r2SCAN gives Ru3Sn5Y2 (Ibam) a volume-normalized absorption cross section of a small nanosphere in water (400–700 nm) of 11 μm²/μm³ and a volume-normalized absorption cross section of a small nanosphere in water (700–1350 nm) of 4.7 μm²/μm³.
r²SCAN+rVV10 gives monoclinic H6O6Te an O 2p orbital occupancy per atom of 5.0 and an occupied O 2p band centre relative to the VBM of -2.48 eV.
r2SCAN gives YScMgAg (F-43m) a real part of the dielectric function at 633 nm of -0.79 and an imaginary relative permittivity (2nk) at 633 nm of 8.6.
r2SCAN predicts that H2LiNSr2 (Pnma) has an average QTAIM charge of Li of 0.86 e, an average QTAIM charge of Sr of 1.42 e, an average QTAIM charge of N of -2.07 e and an average QTAIM charge of H of -0.81 e.
r²SCAN+rVV10 gives HgTe3Zn2 (Cc) an energy separation ΔE to the next valence band of 0.00 eV.
r2SCAN gives HfNb3Ta4 (P4/mmm) a real part of the dielectric function at 633 nm of -5.7 and an imaginary relative permittivity (2nk) at 633 nm of 8.9.
r2SCAN predicts that CrCuNi6 (P4/mmm) has a worst-axis ρ0λ of 22.1 ×10⁻¹⁶ Ω m² and a charge-current spin polarization Pj of 14 %.
r2SCAN gives Ni9Sn2Ti (P4/mmm) a real part of the dielectric function at 633 nm of -8.6 and an imaginary relative permittivity (2nk) at 633 nm of 26.